Computed values

With DFT (r2SCAN), we obtain for Ta4Nb4V (I4/mmm, no. 139) a plasma frequency of 5.08 eV, an rms Fermi velocity ⟨v_F²⟩^(1/2) of 3.99 ×10⁵ m/s, a bulk resistivity × electron mean free path of 8.34 ×10⁻¹⁶ Ω m², a smallest intraband plasma frequency of 4.30 eV, a maximum plasma energy ħω_p of 6.37 eV and an electrical resistivity times electron mean free path (ρ·λ) for transport along the best axis of 5.28 ×10⁻¹⁶ Ω m².

Calculations on LaIClF (R3m, no. 160) with r2SCAN+rVV10 yield a heat of formation of -3.06 eV per atom.

Calculations on BaNi2Al5 (Immm, no. 71) with DFT (r2SCAN) yield an unscreened Drude plasma frequency ħω_p of 4.49 eV, a minimum unscreened plasma energy over polarizations of 3.78 eV, a position of the lowest plasmon resonance of 12.56 eV, a quasi-static Q_LSPR (−ε1/ε2) at 633 nm of 0.05, a solar absorptance of an opaque sample of 42 % and a luminous transmittance T_lum for a 10 nm thin film of 28 %.

Calculations on ScNbSnC (P-6m2, no. 187) with DFT (r2SCAN) yield an orbital-resolved DOS at EF for Sc 3d (eV⁻¹ per Sc atom) of 0.49, an orbital-resolved DOS at EF for Nb 4d (eV⁻¹ per Nb atom) of 0.86, an orbital-resolved DOS at EF for Sn 5s (eV⁻¹ per Sn atom) of 0.060, an orbital-resolved DOS at EF for Sn 5p (eV⁻¹ per Sn atom) of 0.25 and an orbital-resolved DOS at EF for C 2p (eV⁻¹ per C atom) of 0.11.

With DFT (r2SCAN), we obtain for MgHfZnSn (Pmmm, no. 47) an average Bader volume per Mg atom of 6.2 Å³, an average Bader volume per Hf atom of 19.5 Å³, an average Bader volume per Zn atom of 21.3 Å³ and an average Bader volume per Sn atom of 29.9 Å³.

Calculations on Ag5Au4Zn (P-1, no. 2) with DFT (r2SCAN) yield a 4d-projected electron count per Ag site in the occupied bands of 9.9, a DOS-weighted average of E − EF over occupied Ag 4d states of -4.78 eV, a 5d-projected electron count per Au site in the occupied bands of 9.8, a DOS-weighted average of E − EF over occupied Au 5d states of -4.48 eV, a 3d-projected electron count per Zn site in the occupied bands of 10 and a DOS-weighted average of E − EF over occupied Zn 3d states of -7.71 eV.

Calculations on CaAgAsO4 (I-4) with DFT (r2SCAN) yield an in-plane (ab) hole effective mass of 6.7 m_0 and a hole eff. mass (c direction) of 5.9 m_0.

With DFT (r2SCAN), we obtain for BaCa2MgAu4 (R-3m, no. 166) a Vzz at the Ba nucleus of -2.98 ×10²¹ V/m², an asymmetry parameter of the electric field gradient at Ba of 0.00, a Ba quadrupolar coupling magnitude of 17.0 MHz, a Ba NQR frequency ν_NQR (highest line) of 8.49 MHz, a Vzz at the Ca nucleus of 3.13 ×10²¹ V/m² and an asymmetry parameter of the electric field gradient at Ca of 0.00.

With DFT (r2SCAN), we obtain for Ti4Fe2Si5 (Ibam, no. 72) an average Bader volume per Ti atom of 10.2 Å³, an average Bader volume per Fe atom of 11.8 Å³ and an average Bader volume per Si atom of 17.1 Å³.

With DFT (r2SCAN), we obtain for Ca3Mg2Al7 (R-3m) a nearest-neighbour Al–Al distance of 2.77 Å, a first-neighbor distance r(Mg–Al) of 2.85 Å, a first-neighbor distance r(Ca–Al) of 3.24 Å and a first-neighbor distance r(Ca–Mg) of 3.29 Å.

Calculations on MoMnIrSi (F-43m, no. 216) with DFT (r2SCAN) yield a 3p-projected electron count per Si site in the occupied bands of 2.9 and a DOS-weighted average of E − EF over occupied Si 3p states of -4.86 eV.

Calculations on BaSr3Au (Pm-3m, no. 221) with DFT (r2SCAN) yield an absorptive part of the interband relative permittivity at 3 eV of 4.4 and an absorptive part of the interband relative permittivity at 5 eV of 1.9.

Calculations on Ca3Cu3Si (C2/m, no. 12) with DFT (r2SCAN) yield an unscreened Drude plasma frequency ħω_p of 3.27 eV, a minimum unscreened plasma energy over polarizations of 2.09 eV, a position of the lowest plasmon resonance of 11.77 eV, a quasi-static Q_LSPR (−ε1/ε2) at 633 nm of 0.74, a solar absorptance of an opaque sample of 38 % and a luminous transmittance T_lum for a 10 nm thin film of 41 %.

Calculations on AgCrI4 (C2/m, no. 12) with hybrid DFT (HSE06) yield a calculated smallest valence-to-conduction band separation at the same k-point of 0.83 eV.

With r2SCAN+rVV10, we obtain for KBSe4 (C2/c, no. 15) a 3p-projected electron count per K site in the occupied bands of 6.0, a centre of gravity of the occupied K 3p states with respect to the top of the valence band of -13.52 eV, a 2p-projected electron count per B site in the occupied bands of 2.4, a 4p-projected electron count per Se site in the occupied bands of 4.3 and a centre of gravity of the occupied Se 4p states with respect to the top of the valence band of -2.64 eV.

With DFT (r2SCAN), we obtain for Ti8VGe2 (C2/m, no. 12) a compression modulus of 113 GPa.

With DFT (r2SCAN), we obtain for Pt8Sn (I4/mmm, no. 139) a DOS at EF with SOC of 0.91 per eV per atom.

With DFT (r2SCAN), we obtain for Cs2DyNp3O12 (R-3m) a volume per atom of 18.9 Å³ per atom.

Calculations on ZrTi2Rh4As4 (Pm) with hybrid DFT (HSE06) yield a calculated bandgap of 0.00 eV.

With r2SCAN+rVV10, we obtain for CsGeTaSe5 (P-1, no. 2) a calculated smallest valence-to-conduction band separation at the same k-point of 0.73 eV and a calculated electronic band gap Eg with SOC included of 0.64 eV.

Calculations on YSc2RhGa3Ge2 (Amm2, no. 38) with DFT (r2SCAN) yield a Vzz at the Rh nucleus of 3.47 ×10²¹ V/m², an asymmetry parameter of the electric field gradient at Rh of 0.70, a Vzz at the Ge nucleus of -9.36 ×10²¹ V/m², an asymmetry parameter of the electric field gradient at Ge of 0.20, a Ge quadrupolar coupling magnitude of 44.4 MHz and a Ge NQR frequency ν_NQR (highest line) of 7.37 MHz.

With DFT (r2SCAN), we obtain for Mn3Al (Pmmm) a G-modulus of 63.9 GPa, an elastic modulus of 153 GPa, a Poisson ratio (ν) of 0.20, a crystallographic density Dx of 5.73 g/cm³, a K of 84.5 GPa and an elastic anisotropy index Aᵁ of 3.7.

Calculations on Ca2AuAs2 (C2/m, no. 12) with hybrid DFT (HSE06) yield a calculated electronic band gap Eg with SOC included of 0.00 eV.

Calculations on LiBaAlF6 (P21/c) with DFT (r2SCAN) yield a compression modulus of 43 GPa.